{"formula": "SiH2I2 adsorbed on Ru/Si-terminated CsCl-type RuSi(110) precovered with 6.2 CO per nm²", "case": "A = 0.97 nm²", "xc": "rev-vdW-DF2", "remark": "it may split as it lands", "d(Si_ads–Ru_surf), shortest [Å]": 2.46, "d(H_ads–Ru_surf), shortest [Å]": 1.70, "I–Si bond length in the adsorbate [Å]": 2.48, "Si–H bond length in the adsorbate [Å]": 1.74}